Computed values

We ran PBEsol+U+D4 on Li4NpO5 [I4/m] (remark: doubtful) and found that its calculated largest energy gap near the Fermi level is 2.615 eV.